First-principles data

1. Fe4CaSr3O12 in #38: r2SCAN+U ħω_p 3.18 eV, root-mean-square Fermi velocity 6.28 ×10⁵ m/s, ρ·λ 32.0 ×10⁻¹⁶ Ω m², lowest Drude plasma frequency 3.13 eV, largest principal plasma frequency 3.28 eV, ρ × λ (best axis) 30.9 ×10⁻¹⁶ Ω m²
2. Ca3Ni4Al4 in I-43m: r2SCAN ħω_p 2.84 eV, root-mean-square Fermi velocity 3.61 ×10⁵ m/s, ρ·λ 22.8 ×10⁻¹⁶ Ω m²
3. C15 Laves phase Ir2Ce: r2SCAN ħω_p 2.81 eV, root-mean-square Fermi velocity 2.04 ×10⁵ m/s, ρ·λ 13.8 ×10⁻¹⁶ Ω m², spin polarization P of the electric current -9 %
4. CuNi2La6 in #71: r2SCAN ħω_p 1.96 eV, root-mean-square Fermi velocity 2.07 ×10⁵ m/s, ρ·λ 29.5 ×10⁻¹⁶ Ω m², lowest Drude plasma frequency 1.85 eV, largest principal plasma frequency 2.15 eV, ρ × λ (best axis) 24.7 ×10⁻¹⁶ Ω m²
5. Co5Fe in #12: r2SCAN ħω_p 7.30 eV, root-mean-square Fermi velocity 5.51 ×10⁵ m/s, ρ·λ 6.77 ×10⁻¹⁶ Ω m², lowest Drude plasma frequency 7.18 eV, largest principal plasma frequency 7.37 eV, ρ × λ (best axis) 6.13 ×10⁻¹⁶ Ω m²
6. SrNb2Ir2 in I4/mmm: r2SCAN ħω_p 3.63 eV, root-mean-square Fermi velocity 4.50 ×10⁵ m/s, ρ·λ 17.7 ×10⁻¹⁶ Ω m², lowest Drude plasma frequency 2.97 eV, largest principal plasma frequency 3.91 eV, ρ × λ (best axis) 15.6 ×10⁻¹⁶ Ω m²
7. AlVNbTi in #216: r2SCAN ħω_p 3.22 eV, root-mean-square Fermi velocity 4.43 ×10⁵ m/s, ρ·λ 21.1 ×10⁻¹⁶ Ω m², spin polarization P of the electric current -100 %
8. IrWNb14 in #65: r2SCAN ħω_p 5.94 eV, root-mean-square Fermi velocity 4.91 ×10⁵ m/s, ρ·λ 7.44 ×10⁻¹⁶ Ω m², lowest Drude plasma frequency 5.00 eV, largest principal plasma frequency 7.04 eV, ρ × λ (best axis) 5.30 ×10⁻¹⁶ Ω m²
9. Pt2CoSc in #123: r2SCAN ħω_p 4.37 eV, root-mean-square Fermi velocity 5.75 ×10⁵ m/s, ρ·λ 15.7 ×10⁻¹⁶ Ω m², lowest Drude plasma frequency 4.13 eV, largest principal plasma frequency 4.80 eV, ρ × λ (best axis) 12.1 ×10⁻¹⁶ Ω m²
10. Ga3Ru2Sr2 in #12: r2SCAN ħω_p 3.11 eV, root-mean-square Fermi velocity 3.72 ×10⁵ m/s, ρ·λ 21.3 ×10⁻¹⁶ Ω m², lowest Drude plasma frequency 1.84 eV, largest principal plasma frequency 4.29 eV, ρ × λ (best axis) 13.5 ×10⁻¹⁶ Ω m²
11. BiPd6Nb in #123: r2SCAN ħω_p 3.73 eV, root-mean-square Fermi velocity 3.80 ×10⁵ m/s, ρ·λ 14.9 ×10⁻¹⁶ Ω m², lowest Drude plasma frequency 3.69 eV, largest principal plasma frequency 3.75 eV, ρ × λ (best axis) 14.7 ×10⁻¹⁶ Ω m²
12. Ba3SiBr2 in #71: r2SCAN+rVV10 ħω_p 0.48 eV, root-mean-square Fermi velocity 2.09 ×10⁵ m/s, ρ·λ 483 ×10⁻¹⁶ Ω m², lowest Drude plasma frequency 0.40 eV, largest principal plasma frequency 0.53 eV, ρ × λ (best axis) 390 ×10⁻¹⁶ Ω m²